First-principles data

compound	symmetry	case	functional	remark	result
magnesium monoxide	-	Tc-on-Mg substitution (Tc_Mg), net spin 2 μB at charge +3 and 3 μB at charge +2	DFT (r2SCAN)	one charge would lose its carrier to a band; such values missed their lab check	effective phonon energy (charge +3, along the +3/+2 configuration coordinate) 72 meV; relaxation energy (charge +2, from the geometry of charge +3) 1.02 eV; Huang Rhys factor (charge +2, from the geometry of charge +3) 13; effective phonon energy (charge +2, along the +3/+2 configuration coordinate) 74 meV; emission width at 0 K (electron capture at charge +3) 0.69 eV
bixbyite diindium trioxide	-	In vacancy defect adjacent to a Zn-on-In substitution (Vac_In–Zn_In), on the In site with 6 O neighbours at a mean 2.18 Å and the In site with 6 O neighbours at a mean 2.19 Å, net spin 4 μB at charge +2 and 3 μB at charge +1	hybrid DFT (HSE06)	the same atoms are lower as another defect; the spin is unsure; such values missed their lab check	effective phonon energy (charge +2, along the +2/+1 configuration coordinate) 26 meV; relaxation energy (charge +1, from the geometry of charge +2) 1.07 eV; Huang Rhys factor (charge +1, from the geometry of charge +2) 32; effective phonon energy (charge +1, along the +2/+1 configuration coordinate) 30 meV; emission width at 0 K (electron capture at charge +2) 0.47 eV
monoclinic HfO2	P21/c	Y on Hf's site next to interstitial H, net spin 1 μB at charge +1 and 0 μB at charge 0	hybrid DFT (HSE06)	such values missed their lab check	effective phonon energy (charge +1, along the +1/0 configuration coordinate) 25 meV; relaxation energy (charge 0, from the geometry of charge +1) 1.29 eV; Huang Rhys factor (charge 0, from the geometry of charge +1) 39; effective phonon energy (charge 0, along the +1/0 configuration coordinate) 28 meV; emission width at 0 K (electron capture at charge +1) 0.54 eV
α-quartz germanium(IV) oxide	-	Mg-on-Ge substitution (Mg_Ge), net spin 4 μB at charge +2 and 3 μB at charge +1, in a metastable form at charge +1	DFT (r2SCAN)	it has rearranged away from the named sites; the same atoms are lower as another defect; the spin is unsure; one charge would lose its carrier to a band; one vibration describes it poorly; such values missed their lab check	effective phonon energy (charge +2, along the +2/+1 configuration coordinate) 28 meV; Huang Rhys factor (charge +1, from the geometry of charge +2) 30; effective phonon energy (charge +1, along the +2/+1 configuration coordinate) 32 meV; emission width at 0 K (electron capture at charge +2) 0.40 eV
monoclinic ZrO2	P21/c	Ti on Zr's site, net spin 1 μB at charge +1 and 0 μB at charge 0	DD-r2SCAN	the same atoms are lower as another defect; such values missed their lab check	effective phonon energy (charge +1, along the +1/0 configuration coordinate) 36 meV; relaxation energy (charge 0, from the geometry of charge +1) 1.39 eV; Huang Rhys factor (charge 0, from the geometry of charge +1) 33; effective phonon energy (charge 0, along the +1/0 configuration coordinate) 38 meV; emission width at 0 K (electron capture at charge +1) 0.59 eV
gallium mononitride	-	interstitial F atom adjacent to a Li-on-Ga substitution (F_i–Li_Ga), net spin 0 μB at charge +1 and 1 μB at charge 0	DD-r2SCAN	the same atoms are lower as another defect; the spin is unsure; may be a broken-symmetry spin state; such values missed their lab check	effective phonon energy (charge +1, along the +1/0 configuration coordinate) 29 meV; relaxation energy (charge 0, from the geometry of charge +1) 0.86 eV; Huang Rhys factor (charge 0, from the geometry of charge +1) 25; effective phonon energy (charge 0, along the +1/0 configuration coordinate) 31 meV; emission width at 0 K (electron capture at charge +1) 0.38 eV
β-trisilicon tetranitride	-	interstitial H atom adjacent to a Si vacancy defect (H_i–Vac_Si), net spin 0 μB at charge -1 and 1 μB at charge -2, in a metastable form at charge -2	DFT (r2SCAN)	one charge is never the lowest (negative U); one vibration describes it poorly; such values missed their lab check	effective phonon energy (charge -1, along the -1/-2 configuration coordinate) 86 meV; Huang Rhys factor (charge -2, from the geometry of charge -1) 93; effective phonon energy (charge -2, along the -1/-2 configuration coordinate) 32 meV
rutile titanium(IV) oxide	P42/mnm	Cr-on-Ti substitution (Cr_Ti), net spin 1 μB at charge +1 and 2 μB at charge 0	DFT (r2SCAN)	depends on the cell's size; such values missed their lab check	effective phonon energy (charge +1, along the +1/0 configuration coordinate) 29 meV; relaxation energy (charge 0, from the geometry of charge +1) 0.88 eV; Huang Rhys factor (charge 0, from the geometry of charge +1) 29; effective phonon energy (charge 0, along the +1/0 configuration coordinate) 24 meV; emission width at 0 K (electron capture at charge +1) 0.47 eV
low quartz (silicon(IV) oxide)	-	Ge-on-Si substitution adjacent to an Al-on-Si substitution (Ge_Si–Al_Si), net spin 2 μB at charge +1 and 1 μB at charge 0, in a metastable form at charge +1	hybrid DFT (HSE06)	the pair isn't bound at some charges; such values missed their lab check	effective phonon energy (charge +1, along the +1/0 configuration coordinate) 28 meV; relaxation energy (charge 0, from the geometry of charge +1) 1.00 eV; Huang Rhys factor (charge 0, from the geometry of charge +1) 21; effective phonon energy (charge 0, along the +1/0 configuration coordinate) 36 meV; emission width at 0 K (electron capture at charge +1) 0.57 eV